r2SCAN+rVV10 run on amorphous Ta3N5, reaction Ta-N + HCl → Ta-Cl + H-N of one molecule with one Ta-N bond, at one 2.12 Å bond picked as typical, with the attacked Ta bonded to 6 N, and the leaving N to 4 Ta at angles of 88°, 99° and 171° to the bond, in the product (remark: a learned potential made the glass; other bonds change too; the molecule splits at another bond first; the attacked bond doesn't fully break) finished: attacked-Ta Bader charge = 2.56 e, atoms-in-molecules (AIM) net charge of the leaving nitrogen = -1.51 e, net Bader charge on the reacting molecule's Cl = -0.63 e, QTAIM charge of the transferred H atom = 0.39 e